DFT results

Compound  Symmetry  System  Functional  Remark  Result
CaHfIr  P4/nmm, #129  (1 0 0) facet, t_film = 4.5 Å  r²SCAN+SOC  doubtful  density of states within about 0.2 eV of the Fermi level 0.809 states/eV per atom
BaNiSnGe2  I4mm  (100) surface, 9.1 Å film  PBEsol  doubtful  density of states within about 0.2 eV of the Fermi level 0.440 states/eV per atom
Ni2Al9  P21/c, #14  V_Ni^0, 44-site supercell, μ_Al at the Al-rich limit  r²SCAN+rVV10  -  formation energy 0.73 eV
FrYO2  P63/mmc, #194  -  RS-DDH  -  calculated widest gap near the Fermi level 4.702 eV; calculated gap between filled and empty levels 4.702 eV
Nb2Se3  P3m1, #156  two-dimensional structure, 1 ML  r²SCAN+D3(BJ)  -  formation energy -0.88 eV per atom
Pt5SnP  P4/mmm  neutral Pt vacancy (11-fold site), 28-atom cell  HSE06  -  density of states within about 0.4 eV of the Fermi level 0.281 states/eV per atom
Pd8AuZn2  Immm, #71  Ni_Zn, on 1 of 6 sublattice sites  r2SCAN  -  density of states within about 0.4 eV of the Fermi level 0.905 states/eV per atom; spin polarisation near the Fermi level -15.46 %; net spin moment of the cell 3.325 μB; largest spin moment on one atom 1.214 μB
Mg2Pb3S5  C2/m, #12  Bi_Pb (site 1 of 2), on 1 of 12 sublattice sites  r2SCAN  -  calculated gap between filled and empty levels 0.000 eV
Ga12Al6O2N13As3  P31m, #157  intermediate pair  HSEsol  -  density of states within about 0.4 eV of the Fermi level 0.090 states/eV per atom
Fe4Ni  -  (10-11)-oriented slab, approx. thickness: 8 Å, orientation: {733} (parent cubic basis), substitution: Ru for outermost Fe  PBEsol  -  density of states within about 0.2 eV of the Fermi level 1.220 states/eV per atom; spin polarisation near the Fermi level -22.49 %; largest spin moment on one atom 2.719 μB
GaAl2B2N5  Imm2, #44  -  PBEsol  -  lowest optical phonon at the zone centre (negative if imaginary) 180.2 cm⁻¹
TaWGe  P-62m, #189  (10-10) facet, t_film = 18.3 Å  PBEsol  -  surface energy 2.66 J/m²